Simulation summary

Q: What does RPBE give for Ge diffusion along the Σ5 (210)[001] symmetric tilt grain boundary in fcc Rh (remark: the same calculation in r2SCAN missed its lab check)?
A: The activation enthalpy of diffusion in the [001] direction, including any defect formation enthalpy is 1.55 eV.

Task: estimate the rev-vdW-DF2 result for S diffusion in the Cu bulk (remark: the same calculation in r2SCAN missed its lab check).
Answer: activation energy of diffusion, E_a, with any defect formation energy included 1.44 eV

Q: What does r²SCAN give for bcc Mo Σ9 (114)[1-10] symmetric tilt grain boundary, Si diffusion (remark: this method missed its lab check)?
A: The activation enthalpy of diffusion in the [1-10] direction, including any defect formation enthalpy is 2.19 eV and the activation enthalpy of diffusion in the [22-1] direction, including any defect formation enthalpy is 4.02 eV.

Q: What does RPBE give for Ge diffusion along the Cu(111)/N-terminated TiN(111) coincidence interface (near-coincidence 4:3 cell, rotated through 30°, TiN layer under -2.4% and -2.4% in-plane strain) (remark: the same calculation in r2SCAN missed its lab check; an idealized interface)?
A: The activation enthalpy of diffusion in the [-101] direction, including any defect formation enthalpy is 0.82 eV, the activation enthalpy of diffusion in the [1-21] direction, including any defect formation enthalpy is 0.82 eV, the change in diffusion activation energy from bulk to boundary (direction of lowest activation energy) is -0.69 eV and the Q_gb,min − Q_bulk + E_seg is -0.69 eV.

Task: estimate the r²SCAN result for Rh diffusion in bulk hcp Ru (remark: this method missed its lab check).
Answer: activation energy of diffusion, E_a, with any defect formation energy included 5.16 eV

Q: What does RPBE give for Ir self-diffusion along the Σ11 (113)[1-10] symmetric tilt grain boundary in fcc Ir (remark: the same calculation in r2SCAN missed its lab check)?
A: The activation enthalpy of diffusion in the [1-10] direction, including any defect formation enthalpy is 2.40 eV, the activation enthalpy of diffusion in the [33-2] direction, including any defect formation enthalpy is 3.54 eV and the change in diffusion activation energy from bulk to boundary (direction of lowest activation energy) is -1.66 eV.

Task: estimate the PBEsol result for H diffusion along the coincidence interface of Rh(111) with Ta-terminated WC-type TaN(0001) (matched at 16:13 surface cells, rotated by 13.9°, TaN strained by 1.5% and 1.5%) (remark: the same calculation in r2SCAN missed its lab check; an idealized interface).
Answer: activation enthalpy of diffusion in the [-101] direction, including any defect formation enthalpy 0.64 eV, activation enthalpy of diffusion in the [1-21] direction, including any defect formation enthalpy 0.64 eV, change in diffusion activation energy from bulk to boundary (direction of lowest activation energy) 0.15 eV and Q_gb,min − Q_bulk + E_seg -0.19 eV

Task: estimate the RPBE result for H transport along the coincidence interface of Cu(111) with Ru(0001) (13:12 surface unit cells, twist angle 16.1°, in-plane strain in Ru of -2.7% and -2.7%) (remark: the same calculation in r2SCAN missed its lab check; an idealized interface).
Answer: activation enthalpy of diffusion in the [-101] direction, including any defect formation enthalpy 0.30 eV, activation enthalpy of diffusion in the [1-21] direction, including any defect formation enthalpy 0.30 eV, change in diffusion activation energy from bulk to boundary (direction of lowest activation energy) -0.01 eV and Q_gb,min − Q_bulk + E_seg -0.40 eV

Task: estimate the r²SCAN result for As diffusion along the coincidence interface of Rh(111) with Al-terminated α-Al2O3(0001) (matched at 3:1 surface cells, rotated by 30°, Al2O3 strained by -2.2% and -2.2%) (remark: this method missed its lab check; an idealized interface; the cell's two interfaces act on each other across the thin layer).
Answer: activation enthalpy of diffusion in the [-101] direction, including any defect formation enthalpy 1.51 eV, activation enthalpy of diffusion in the [1-21] direction, including any defect formation enthalpy 1.51 eV, change in diffusion activation energy from bulk to boundary (direction of lowest activation energy) -1.23 eV and Q_gb,min − Q_bulk + E_seg -1.78 eV

Q: What does PBEsol give for Cl diffusion along the Rh(111)/N-terminated TiN(111) coincidence interface (near-coincidence 16:13 cell, rotated through 13.9°, TiN layer under -0.4% and -0.4% in-plane strain) (remark: the same calculation in r2SCAN missed its lab check; an idealized interface)?
A: The activation enthalpy of diffusion in the [-101] direction, including any defect formation enthalpy is 2.23 eV, the activation enthalpy of diffusion in the [1-21] direction, including any defect formation enthalpy is 2.23 eV, the change in diffusion activation energy from bulk to boundary (direction of lowest activation energy) is -0.94 eV and the Q_gb,min − Q_bulk + E_seg is -2.28 eV.

Task: estimate the RPBE result for H diffusion along the coincidence-site-lattice interface between Cu(111) and Al-terminated α-Al₂O₃(0001) (near-coincidence 13:4 cell, rotated through 13.9°, Al₂O₃ layer under -4.2% and -4.2% in-plane strain) (remark: the same calculation in r2SCAN missed its lab check; an idealized interface; the cell's two interfaces act on each other across the thin layer).
Answer: activation enthalpy of diffusion in the [-101] direction, including any defect formation enthalpy 0.58 eV, activation enthalpy of diffusion in the [1-21] direction, including any defect formation enthalpy 0.58 eV, change in diffusion activation energy from bulk to boundary (direction of lowest activation energy) 0.26 eV and Q_gb,min − Q_bulk + E_seg -0.42 eV

Task: estimate the RPBE result for N diffusion along the Σ5 (210)[001] symmetric tilt grain boundary in bcc W (remark: the same calculation in r2SCAN missed its lab check).
Answer: activation enthalpy of diffusion in the [001] direction, including any defect formation enthalpy 0.92 eV, activation enthalpy of diffusion in the [1-20] direction, including any defect formation enthalpy 1.84 eV, change in diffusion activation energy from bulk to boundary (direction of lowest activation energy) 0.24 eV and Q_gb,min − Q_bulk + E_seg -2.52 eV